Simulation summary

the aqueous cleavage of the Ge-Si bond of Ge(SiH3)3-SiH3 (a cluster model of SiGe) by water (helped by NH3), 3 further explicit waters, etchant at 1 mol/L, direct path with no adduct by LC-ωPBE-D3(BJ)/SMD//B3LYP-D4 (remark: this method missed its lab check; the change with temperature is unreliable; ωB97M-V's barriers for Ge and SiGe are far above those from measured etch rates) → decadic logarithm of the Eyring–Polanyi rate per bond in s⁻¹ at 80 °C with etchant at 1 mol dm⁻³ -18.0